Calculated properties

compound; symmetry; system; theory; remark; result
diniobium trioxide(110) surface; #15; 8.8 Å film; r2SCAN+D3(BJ)-ATM; -; density of states within about 0.2 eV of the Fermi energy 0.339 states/eV per atom
HfPd6Zn5 intermetallic; #65; (010) surface plane, 12.0 Å film; HSE; -; electron work function 4.27 eV
BiIn2Sb3Te9; #1; neutral interstitial F (F_i), 30-atom cell, from the pure elements; HSE06+D3(BJ); doubtful: it includes the strain energy of another functional's geometry; defect formation energy -2.36 eV
Hf4Se3Ta4Te; #107; -; MACE-MPA-0 (machine-learned potential); doubtful: it includes the strain energy of another functional's geometry; mixing energy relative to HfTaSe and HfTaTe in the P4/nmm structure 5.928 meV per atom
Br2Cl5Cs8Se; #10; far pair; PET-OMat-S (machine-learned potential); -; pairwise interaction energy ΔE_int (positive = repulsive) 0.536 eV
MgBe2Te3; Cc; -; PBEsol+D3(BJ); -; "calculated largest energy gap near the Fermi level 1.982 eV; calculated energy gap between occupied and unoccupied states 1.982 eV"
barium tin oxide (BaSn2O3); #5; neutral Sn self-interstitial (Sn_i), 36-atom cell, from the pure elements; PET-MAD-S 1.6 (machine-learned potential); -; defect formation energy 2.31 eV
iridium cobalt silicide (Ir3CoSi2); #26; (110) surface plane, 3.5 Å film; HSEsol; -; net magnetization 0.49 μB/atom
Ba2CuAuO4; P4/mmm; -; HSE12s; -; maximum site-projected spin moment 0.678 μ_B
copper germanium sulphide(010) surface; #36; 9.6 Å film; r²SCAN; -; IP 5.09 eV
BaSrPd2Zn2; P-3m1; Au substituting for Zn, 1 in 8; r²SCAN; -; "a-axis lattice constant 4.472 Å; c 8.766 Å; average distance from the dopant site to its 3 nearest neighbors 2.725 Å; volume change per atom 0.042 %"
B2 PdAl; Pm-3m; Bi substituting for Al, 1 in 16; r2SCAN+SOC; -; substitution energy E_sub 3.10 eV
strontium gold phosphide (SrAuP); #109; (100) surface plane, 6.4 Å film; GGA-PBEsol; -; specific surface energy 0.99 J/m^2
Al2Ga2IrPt3Zr4; #44; -; r²SCAN; -; volume 17.3 Å^3/atom
Pt4PdAu intermetallic; #123; (110) surface plane, 7.9 Å film; PET-MAD-S 1.6 (machine-learned potential); -; specific surface energy 1.78 J/m^2
LiPtSn intermetallic; #216; -; GGA-PBEsol; -; density of states within about 0.4 eV of the Fermi energy 0.457 states/eV per atom
Na2CdSnCl6; R3; neutral Cl interstitial, 40-atom cell; HSE; -; "calculated largest energy gap near the Fermi level 3.263 eV; calculated energy gap between occupied and unoccupied states 0.000 eV"
Ag3CuAl2 intermetallic; #99; (110) surface plane, 10.7 Å film; HSEsol; -; density of states within about 0.2 eV of the Fermi energy 0.259 states/eV per atom
beryllium cadmium sulfide (BeCd3S4); #121; Br dopant on a S site (Br_S), 5% Br; HSE; -; "calculated largest energy gap near the Fermi level 2.541 eV; calculated energy gap between occupied and unoccupied states 0.000 eV"
1T-cobalt diselenide; -; atomically thin sheet, 1 layer; DFT-LDA; -; density of states within about 0.2 eV of the Fermi energy 0.861 states/eV per atom
magnesium platinum aluminum germanide (Mg3PtAl3Ge2); #189; (10-10) surface plane, 5.8 Å film; r²SCAN; doubtful; electron work function 4.15 eV
Pt12AgZn3 intermetallic; #123; neutral vacancy on the Pt sublattice (V_Pt) (site 5 of 5), 32-atom cell, from the pure elements; GGA-PBEsol; -; defect formation energy 1.36 eV
calcium ruthenium iridium silicide (CaRuIrSi2); #119; -; r2SCAN+SOC; -; density of states within about 0.4 eV of the Fermi energy 0.403 states/eV per atom
magnesium cadmium zinc oxide (Mg2CdZn5O8); #6; -; GGA-PBEsol; -; "hole effective mass m_h* harmonically averaged over directions 0.534 mₑ; mixing energy relative to Mg3Zn5O8 and Cd3Zn5O8 in the Pm structure 1.148 meV per atom"